Calculated properties

[r2SCAN+D3(BJ)] Cs₂InBiI₆ (R3̄, #148): mh* (harmonic average over directions) = 0.080 mₑ
[DFT (r2SCAN)] HfTa3C2 (P-3m1), Na substituting for Hf, 25% Na: length of lattice vector a = 6.297 Å, unit-cell edge length c = 5.033 Å, mean dopant-site bond length (CN = 3) = 2.378 Å, relative change in mean atomic volume = 0.220 %
[hybrid DFT (HSE06)] HgZn₃SSe₃(010) (Cm, #8), 8.0 Å thin film: computed direct gap Eg,dir = 2.400 eV
[DFT-LDA] RbO2 (C2/c), (010) surface, 4.5 Å film: work function φ = 3.53 eV
[DFT-LDA] Pb₄SnS₂Se₃ (R3m, #160), P_Se (site 3 of 3), 1 out of 12 (remark: doubtful: it includes the strain energy of another functional's geometry): ΔE_sub = 1.29 eV
[hybrid DFT (HSE06)] Cs₂OsO₂F₄ (C2/m, #12): computed direct gap Eg,dir = 3.245 eV
[optB86b-vdW] Sc₅ZrP₆ (C2/m, #12), neutral Zr_Sc (site 2 of 3), 36-atom simulation cell: electronic DOS in a window of about ±0.4 eV centered on the Fermi energy = 0.247 states/eV per atom
[DFT (PBEsol)] Zn₃PbS₄ (Pm3̄m, #221): electronic DOS in a window of about ±0.4 eV centered on the Fermi energy = 0.157 states/eV per atom, G_VRH = 41.75 GPa, Young's modulus (Voigt–Reuss–Hill average) = 106.5 GPa, Poisson's ratio νH in the Hill approximation = 0.275, longitudinal wave velocity of the polycrystalline aggregate = 4.788 km s⁻¹, polycrystalline shear wave velocity = 2.668 km s⁻¹
[PBEsol+DMFT] Y6FeTe2 (P-62m): maximum long-time d-shell magnetic moment in the paramagnetic phase = 0.875 μ_B, maximum short-time (τ = 0) d-shell moment = 2.053 μ_B
[DFT (r2SCAN)] Hf₅ZrC₂N₄ (P3̄m1, #164): length of lattice vector a = 3.242 Å, unit-cell edge length c = 15.83 Å
[DFT (r2SCAN)] Ag9GaSn17 (I4mm): length of lattice vector a = 9.475 Å, unit-cell edge length c = 14.13 Å
[r2SCAN+rVV10] Sc₂Cu₄Ga₃Al (P4̄m2, #115), Fe_Al, 1 out of 4: electronic DOS in a window of about ±0.4 eV centered on the Fermi energy = 0.528 states/eV per atom, spin polarization around the Fermi energy = -2.88 %, total spin moment per cell = 2.617 μ_B, largest on-site spin moment = 2.993 μ_B